* monoclinic HfO2 (P2_1/c), Tc incorporated on the Hf sublattice, charge -2, spin 1/2, about C1 symmetry, nucleus: Tc with 6 O at 2.07 to 2.33 Å, part of the defect and with the most spin: DD-PBE0 on HSE06 geometries (remark: not checked against measurements; the sign means little, as η is near 1) ⁹⁹Tc nuclear quadrupole coupling constant (NQCC), eQV_zz/h 24.8 MHz